C₂HgN₂S₂ (space group P2₁/c) by r2SCAN+D3(BJ) => unit-cell parameter a 5.982 Å, b 4.070 Å, length of lattice vector c 11.01 Å, density ρ 3.924 g/cm³, average distance from each atom to its closest neighbor 1.481 Å, conventional unit cell angle β 90.65 °; vs experimental value: C2HgN2S2 (monoclinic, C2/m): density = 3.73 g/cm³
In2AlGaSe4 (space group C2), on the lattice of In2AlGaS4 by HSE06 => calculated smallest valence-to-conduction band gap at the same k-point 1.641 eV